Simulation summary

1. Co3Ni in Pm-3m, (111) surface, slab: large: r²SCAN adsorption energy of H2O by r2SCAN -0.42 eV, adsorption energy of NH3 by r2SCAN -0.82 eV, adsorption energy of H2O less that of NH3 by r2SCAN 0.40 eV